Calculated properties

optB88-vdW on rev-vdW-DF2 geometries gives an ordered monolayer of the thiol C6H5F9S (R-SH → RS* + H*, R = 1H,1H,2H,2H-perfluorohexyl, H* on a surface anion) on bare Cu2O(111) (3.23 molecules per nm², 1 per cell) (remark: this kind of calculation missed its lab check; such changes were mostly too negative; a non-stoichiometric surface may be more stable; includes a rearrangement of the surface) a work function change upon coating (vacuum level shift, no band bending) of -0.63 eV.